Q: What does optB88-vdW//r²SCAN+rVV10 give for the reaction Ru(EtCp)(dmpd) → C14H19Ru* + H* (by C-H scission; Ru(EtCp)(dmpd) = (2,4-dimethylpentadienyl)(ethylcyclopentadienyl)ruthenium) at a full inhibitor layer of (dimethylamino)trimethylsilane (bound by SiMe3(NMe2) → SiC5H14N* + ½ H2; 1.9 per nm²) on bare (0001) face of ruthenium (cell footprint 1.57 nm²) (remark: not checked against measurements; the inhibitors move aside, over an unknown barrier)?
A: The transition-state energy (relative to the separated reactants) is 0.39 eV, the activation barrier (from the adsorbed state) is 1.23 eV, the shift of the transition-state energy by the inhibitor (inhibited less uninhibited surface, each at its best site) is 1.43 eV and the reaction energy (from the separated reactants to the adsorbed products) is -0.89 eV.

Task: estimate the ωB97M-V//r²SCAN+rVV10 result for the reaction [C2H3O2]* + HfCl4 → Cl* + [C2H3O2]HfCl3 at a full inhibitor layer of acetic acid (bound by AcOH + NH2* → C2H3O2* + NH3; 4.3 per nm²), less one molecule per cell, on NH2/NH-terminated amorphous Si3N4 (4.3 NH2/nm², 4.3 NH/nm²) (cell footprint 1.16 nm²) (remark: not checked against measurements; its edge-sharing tetrahedra may be unusually reactive; one patch of a glass that a learned potential made; the slab has a lower form).
Answer: transition-state energy (relative to the separated reactants) 0.05 eV, activation barrier (from the adsorbed state) 2.37 eV, reaction energy (from the separated reactants to the adsorbed products) -1.46 eV and reaction energy (from the separated reactants to the separated products) 0.04 eV

Q: What does optB88-vdW//r²SCAN+rVV10 give for the reaction O-H* + Ru(EtCp)(dmpd) → O-Ru(EtCp)* + Hdmpd (Ru(EtCp)(dmpd) = (2,4-dimethylpentadienyl)(ethylcyclopentadienyl)ruthenium) at a full inhibitor layer of acetic acid (bound by AcOH + OH* → C2H3O2* + H2O; 3.4 per nm²), less one molecule per cell, on amorphous SiO2 with 4.1 OH/nm² (cell footprint 1.45 nm²) (remark: not checked against measurements; one patch of a glass that a learned potential made; the slab has a lower form)?
A: The transition-state energy (relative to the separated reactants) is 0.29 eV, the activation barrier (from the adsorbed state) is 1.35 eV, the shift of the transition-state energy by the inhibitor (inhibited less uninhibited surface, each at its best site) is 1.12 eV, the reaction energy (from the separated reactants to the adsorbed products) is -0.77 eV and the reaction energy (from the separated reactants to the separated products) is 0.74 eV.

Q: What does HSE06-D3(BJ)//r²SCAN+rVV10 give for the reaction MoCl5 → MoCl4* + Cl* at a full inhibitor layer of butylsilane (bound by SiH3(nBu) + H* → SiC4H11* + H2; 2.7 per nm²), less one molecule per cell, on amorphous Al2O3 with 7.2 OH/nm² (cell footprint 1.11 nm²) (remark: not checked against measurements; from a constrained structure, not a true saddle; one patch of a glass that a learned potential made; the constraint may raise the top; the slab has a lower form)?
A: The transition-state energy (relative to the separated reactants) is -1.02 eV, the activation barrier (from the adsorbed state) is 0.42 eV and the shift of the transition-state energy by the inhibitor (inhibited less uninhibited surface, each at its best site) is 0.94 eV.